Calculated properties

With PET-OMat-S (machine-learned potential), we obtain for TaVN<sub>2</sub> [P3m1, No. 156] (-3% [0001] uniaxial strain) a strain energy per atom of 17.31 meV per atom and a uniaxial stress (+ tensile, − compressive) of -17.43 GPa.

Calculations on FePtPd [Imm2, No. 44] (at the lattice parameters of FePtNi) with DFT-PBE yield a magnetization M of 1.2 Bohr magnetons per atom.

Calculations on GeZnSe<sub>2</sub> [P4mm, No. 99] (under 6 GPa) with rev-vdW-DF2 yield a mean atomic volume of 20 Å^3/atom.

Calculations on a sheet of Cu2WS2Se2 (+0.8% biaxial strain in its plane) with HSEsol yield a theoretical minimum direct energy gap of 2.620 eV.

With PBE+U, we obtain for MnAl<sub>2</sub>F<sub>9</sub> [Cmcm, No. 63] a magnetization M of 0.3 Bohr magnetons per atom.

Calculations on WPt [Cmmm, No. 65] (at the lattice parameters of WAg) with DFT-PBE yield a density of states within about 0.2 eV of the Fermi energy of 1.221 states/eV per atom and an average Fermi velocity of 4.460 10⁵ m/s.

Calculations on an isolated sheet of In<sub>3</sub>Se<sub>2</sub>S with HSE06@PBE yield a theoretical minimum direct energy gap of 2.378 eV.

Calculations on Li<sub>2</sub>ZnOSe [P4/mmm, No. 123] (+2.4% axial strain along [100] at fixed cross-section) with DFT-PBE (remark: without LO-TO splitting) yield an ω<sub>max</sub>(Γ) of 489 cm-1.

Calculations on tungstia (WO<sub>3</sub>) [Pm-3m, No. 221] (-1.5% [001] uniaxial strain) with DFT-PBEsol (remark: without LO-TO splitting) yield an ω<sub>max</sub>(Γ) of 645 cm-1.

Calculations on zinc metavanadate (ZnV<sub>2</sub>O<sub>6</sub>) [C2, No. 5] with DFT-PBEsol yield a shortest V–neighbor distance in the first coordination shell of 1.658 Å and a longest V bond length in the first coordination shell of 1.663 Å.

With DFT-PBEsol, we obtain for NbP2 [I4/mmm] a Debye temperature from elastic constants of 602.9 K.

With PBE+U, we obtain for CsRbVO3 [Cmce] a cell parameter a of 6.129 Å, a lattice parameter b of 12.64 Å and a unit-cell edge length c of 13.76 Å.